Formula & Symmetry & System & Method & Remark & Substitution energy [eV] \\
\hline
RaSrHfSnO$_{6}$ & F$\bar{4}$3m, cubic & substitutional yttrium impurity at the radium site, 1/4 substitution & HSE06 & doubtful: it includes the strain energy of another functional's geometry & 2.5 \\
LiAgAl2Se4 & I-42m & Cd substituting for Ag, 1 in 5 & r²SCAN+rVV10 & - & 1.0 \\
Pd$_{5}$BiSe & P4/mmm, tetragonal & substitutional germanium impurity at the bismuth site, 1/4 substitution & r2SCAN & - & -0.1 \\
GeS2 & Fdd2 & Pt substituting for Ge (site 2 of 2), 1 in 12 & WC & doubtful: it includes the strain energy of another functional's geometry & 2.1 \\
BaIn$_{2}$Ir$_{4}$Sn$_{4}$ & I$\bar{4}$2m, tetragonal & substitutional lead impurity at the tin site, 1/12 substitution & PBEsol & - & 0.8 \\
Ti$_{8}$C$_{5}$ & R$\bar{3}$m, rhombohedral & substitutional tin impurity at the titanium site (3-fold site), 1/16 substitution & optB88-vdW & doubtful: it includes the strain energy of another functional's geometry & 2.6 \\
Y4Ag & I4/m & Au substituting for Ag, 1 in 5 & HSE06 & - & -1.1 \\
alpha-copper indium diselenide & - & substitutional chlorine impurity at the selenium site, 1/16 substitution & r2SCAN & - & 0.7 \\
B11 TiAg & P4/nmm & Cd substituting for Ti, 1 in 16 & r²SCAN+SOC & doubtful: it includes the strain energy of another functional's geometry & 0.8 \\
palmierite-type Ba$_{3}$Nb$_{2}$O$_{8}$ & - & substitutional tantalum impurity at the niobium site, 1/4 substitution & rVV10 & doubtful: it includes the strain energy of another functional's geometry & -0.9 \\
Pd$_{3}$AuSb$_{8}$ & R$\bar{3}$, rhombohedral & substitutional lead impurity at the antimony site (next to 1 Au, 2 Pd and 1 Sb), 1/16 substitution & PET-MAD-S 1.6 (machine-learned potential) & - & 0.2 \\
Y$_{3}$Ir$_{2}$Ga$_{9}$ & C2/m, monoclinic & substitutional indium impurity at the gallium site (8-fold site), 1/18 substitution & HSE06 & - & 0.6 \\
Cu2ZnSnS4 & I-42m & Be substituting for Zn, 1 in 4 & PBEsol & - & -0.3 \\
CdZn$_{4}$SeTe$_{4}$ & Cm, monoclinic & substitutional mercury impurity at the cadmium site, 1/5 substitution & LDA & doubtful: it includes the strain energy of another functional's geometry & 0.6 \\
reidite (zirconium silicate) & - & substitutional selenium impurity at the silicon site, 1/4 substitution & r2SCAN & - & 8.6 \\
HfPd2Te6 & P-3m1 & Mo substituting for Pd, 1 in 8 & HSE06+D3(BJ) & - & 1.3 \\
TiAu2Cu & P4/mmm & Hg substituting for Au, 1 in 16 & PBEsol & - & 0.5 \\
chalcopyrite CuGaSe2 & I-42d & As substituting for Ga, 1 in 8 & PBEsol & - & 2.1 \\
B2 ruthenium monosilicide & - & substitutional antimony impurity at the silicon site, 1/16 substitution & HSE06 & doubtful & 2.9 \\
SnSb2Te4 & R-3m & Na substituting for Sb, 1 in 8 & LAK & doubtful: it includes the strain energy of another functional's geometry & -1.2 \\
BaSrAg$_{2}$P$_{2}$ & P$\bar{3}$m1, trigonal & substitutional tellurium impurity at the phosphorus site, 1/8 substitution & r2SCAN & - & 0.0 \\
AuCoS$_{2}$ & P6$_{3}$/mmc, hexagonal & substitutional iridium impurity at the cobalt site, 1/8 substitution & mBEEF & doubtful: it includes the strain energy of another functional's geometry & 0.7 \\
1T-ZrTe2 & P-3m1 & Sr substituting for Zr, 1 in 9 & rev-vdW-DF2 & - & 0.8 \\
hexagonal GST-147 & P$\bar{3}$m1, trigonal & substitutional cobalt impurity at the germanium site, 1/4 substitution & r2SCAN & doubtful: it includes the strain energy of another functional's geometry & 0.7 \\